Computed values

LuPt2Al2 (space group P4/nmm), +2% uniaxial strain along [110], other dimensions held by DFT-r2SCAN => mean distance to the nearest neighbour 2.602 Å, shortest distance from Al to its first shell of neighbours 2.434 Å, longest distance from Al to its first shell of neighbours 2.542 Å